r2SCAN predicts that tetragonal Mn4BaO8 (I4/m, #87) has a mean atomic volume of 10.9 Å3/atom.
r2SCAN+rVV10 predicts that tetragonal Ag42Rb5 (P4/mmm, #123) has a mean atomic volume of 22.6 Å3/atom.
r2SCAN gives rhombohedral CmBN2 (R-3c, #167) a mean atomic volume of 11.9 Å3/atom.
r2SCAN predicts that Sc2In4O9 (P-3c1) has a mean atomic volume of 12.4 Å3/atom.